Calculated properties

the gas-phase reaction Nb(CF3)Cl4 → NbCl4 + CF3 by a collision-limit estimate on ωB97M(2)//PBE0-D3(BJ) (remark: not checked against measurements) => upper bound on log10(k∞/s⁻¹) at 200 °C 3.0, upper bound on log10(k∞/s⁻¹) at 300 °C 5.8, upper bound on log10(k∞/s⁻¹) at 400 °C 7.7
the gas-phase reaction Sb(iBu)3 → Sb(iBu)2 + iBu by a collision-limit estimate on ωB97M(2)//PBE0-D3(BJ) (remark: not checked against measurements) => upper bound on log10(k∞/s⁻¹) at 200 °C -6.4, upper bound on log10(k∞/s⁻¹) at 300 °C -1.6, upper bound on log10(k∞/s⁻¹) at 400 °C 1.8
gas-phase reaction Si(OMe)3(OSiH3) → Si(OMe)3 + OSiH3 by a collision-limit estimate on PBE0-D3(BJ) (remark: not checked against measurements) => upper bound on log10(k∞/s⁻¹) at 200 °C -43.4, upper bound on log10(k∞/s⁻¹) at 300 °C -32.5, upper bound on log10(k∞/s⁻¹) at 400 °C -24.8
gas-phase reaction MnCp(CO)2(OH2) → MnCp(CO)2 + H2O by a collision-limit estimate on ωB97M-V//PBE0-D3(BJ) (remark: not checked against measurements; unsure, as CCSD(T) disagrees; a ground state's spin is unsure) => upper bound on log10(k∞/s⁻¹) at 200 °C 12.6
the gas-phase reaction Ge(MeCp)2 → Ge(MeCp) + MeCp by a collision-limit estimate on CCSD(T)//PBE0-D3(BJ) (remark: not checked against measurements) => upper bound on log10(k∞/s⁻¹) at 200 °C -9.3, upper bound on log10(k∞/s⁻¹) at 300 °C -4.1, upper bound on log10(k∞/s⁻¹) at 400 °C -0.5
gas-phase reaction Si(OMe)3(OSiMe3) → Si(OMe)3 + OSiMe3 by a collision-limit estimate on r²SCAN-D4//PBE0-D3(BJ) (remark: not checked against measurements) => upper bound on log10(k∞/s⁻¹) at 200 °C -42.3, upper bound on log10(k∞/s⁻¹) at 300 °C -31.4, upper bound on log10(k∞/s⁻¹) at 400 °C -23.7
gas-phase reaction HfCl3Br → HfCl2Br + Cl by a collision-limit estimate on ωB97M-V//PBE0-D3(BJ) (remark: not checked against measurements) => upper bound on log10(k∞/s⁻¹) at 200 °C -38.2, upper bound on log10(k∞/s⁻¹) at 300 °C -28.6, upper bound on log10(k∞/s⁻¹) at 400 °C -21.8
gas-phase reaction InCl2(NHiPr) → InCl2 + NHiPr by a collision-limit estimate on PBE0-D3(BJ) (remark: not checked against measurements) => upper bound on log10(k∞/s⁻¹) at 200 °C -7.8, upper bound on log10(k∞/s⁻¹) at 300 °C -3.0, upper bound on log10(k∞/s⁻¹) at 400 °C 0.4
gas-phase reaction As(iPr)Cl2 → AsCl2 + iPr by a collision-limit estimate on r²SCAN-D4//PBE0-D3(BJ) (remark: not checked against measurements) => upper bound on log10(k∞/s⁻¹) at 200 °C -4.4, upper bound on log10(k∞/s⁻¹) at 300 °C -0.2, upper bound on log10(k∞/s⁻¹) at 400 °C 2.7
gas-phase reaction BaCp2 → BaCp + Cp by a collision-limit estimate on ωB97M(2)//PBE0-D3(BJ) (remark: not checked against measurements) => upper bound on log10(k∞/s⁻¹) at 200 °C -23.1, upper bound on log10(k∞/s⁻¹) at 300 °C -15.8, upper bound on log10(k∞/s⁻¹) at 400 °C -10.7
the gas-phase reaction InMe2Et → InMe2 + Et by a collision-limit estimate on ωB97M(2)//PBE0-D3(BJ) (remark: not checked against measurements) => upper bound on log10(k∞/s⁻¹) at 200 °C -8.6, upper bound on log10(k∞/s⁻¹) at 300 °C -3.8, upper bound on log10(k∞/s⁻¹) at 400 °C -0.4
gas-phase reaction Ti(NMe2)(OMe)3 → Ti(NMe2)(OMe)2 + OMe by a collision-limit estimate on CCSD(T)//PBE0-D3(BJ) (remark: not checked against measurements) => upper bound on log10(k∞/s⁻¹) at 200 °C -26.2, upper bound on log10(k∞/s⁻¹) at 300 °C -18.3, upper bound on log10(k∞/s⁻¹) at 400 °C -12.8